Simulation summary

diamond cubic Si [Fd-3m], Re on Si's site, charge 0, spin 1/2, about D2d symmetry, nucleus: Si with 4 Si at 2.35 to 2.37 Å, 3.86 Å from the atom with the most spin, mean of 4 alike | PBEsol on HSE06 geometries (remark: another electronic state than HSE06's; not a gapped ground state in this method) | net spin on the atom (in its Voronoi cell): 0.003 electrons